Calculated properties

compound; space group; system; functional; density of states within about 0.2 eV of the Fermi level [states/eV per atom]
Fe4PtNi3; R3m; (11-20) surface, 3.8 Å film; r²SCAN; 0.723